Simulation summary

| crystal | theory | remark | thermochemical threshold at 0 K [eV] |
|---|---|---|---|
| electron-impact production of S⁺ from gaseous SnS with neutral Sn and 2 free electrons in the final state | ωB97M-V//ωB97X-D3(BJ) | not checked against measurements; an atom's spin-orbit lowering may be too small | 15.16 |
| gas-phase dissociative ionization e⁻ + GaMe3(NHMe2) → GaMe2(NHMe2) + CH3⁺ + 2 e⁻ | B2GP-PLYP-D3(BJ)//ωB97X-D3(BJ) | not checked against measurements | 13.10 |